Calculated properties

An O atom (neighbours Ga at 1.78 Å (which has 4 O), In at 2.07 Å (6 O), In at 2.36 Å (6 O); 2.98 Å from the defect) at an O vacancy holding two H (charge 0; as two H on metals; the missing O was bonded to 2 In and 1 Zn; nearest metals In at 2.0 Å, In at 2.4 Å, Zn at 3.2 Å, Ga at 3.3 Å and Ga at 3.6 Å) in amorphous InGaZnO4 was studied in HSE06 on r²SCAN geometries (remark: such values missed their lab check; a learned potential made the glass), where its ¹⁷O QCC (C_Q) equals 4.79 MHz and its quadrupolar asymmetry parameter η_Q equals 0.79.